DFT results

Crystal  Case  Method  Remark  Result
Ag solute atom at a CSL interface of Cu(111) and W(110)  substituting on the most compressed Cu site, one solute atom per 1.11 nm², matched at 10:8 surface cells, rotated by 5.3°, W strained by -0.3% and -2.3%  r²SCAN  not checked against measurements; an idealized interface, with no sites tried inside the W  segregation energy ΔE_seg from a bulk Cu substitutional site (negative if bound) 0.01 eV
Au at the Cu(111)‖3C-SiC(111) coincidence interface, SiC being Si-terminated  substituting on the most open Cu site, one solute atom per 0.72 nm², matched at 13:9 surface cells, rotated by 13.9°, SiC strained by -1.4% and -1.4%  r²SCAN  not checked against measurements; an idealized interface, with no sites tried inside the SiC  segregation energy ΔE_seg from a bulk Cu substitutional site (negative if bound) -0.10 eV
W in the symmetric tilt Σ3(112)/[1-10] GB of fcc Cu  one solute atom per 0.63 nm²  r²SCAN  this method missed its lab check  solute binding energy at the most stable site relative to a substitutional site in bulk Cu, negative if bound -0.21 eV
V at the Cu(111)/TaN(0001) coincidence interface with Ta-terminated WC-type TaN  one solute atom per 0.66 nm², matched at 4:3 surface cells, rotated by 30°, TaN strained by -0.6% and -0.6%  PBEsol  not checked against measurements; an idealized interface, with no sites tried inside the TaN  solute binding energy at the most stable site relative to a substitutional site in bulk Cu, negative if bound -0.56 eV
antimony at the coincidence-lattice interface of copper (111) with the titanium-terminated (111) face of TiN  one solute atom per 0.66 nm², matched at 4:3 surface cells, rotated by 30°, TiN strained by -2.4% and -2.4%  PBEsol  not checked against measurements; an idealized interface, with no sites tried inside the TiN  solute binding energy at the most stable site relative to a substitutional site in bulk Cu, negative if bound -0.55 eV
Ti segregated to the coincidence interface between Cu(111) and Al-terminated wurtzite AlN(0001)  substituting on the most compressed Cu site, one solute atom per 0.72 nm², matched at 13:9 surface cells, rotated by 13.9°, AlN strained by -2.2% and -2.2%  r²SCAN  not checked against measurements; an idealized interface, with no sites tried inside the AlN  segregation energy ΔE_seg from a bulk Cu substitutional site (negative if bound) 0.04 eV
Ti at the coincidence interface of Cu(111) with two sheets of 2H-MoS2  one solute atom per 1.04 nm², matched at 19:12 surface cells, rotated by 6.6°, MoS2 strained by -0.2% and -0.2%  r2SCAN+rVV10  not checked against measurements; an idealized interface, with no sites tried inside the MoS2  solute binding energy at the most stable site relative to a substitutional site in bulk Cu, negative if bound -0.61 eV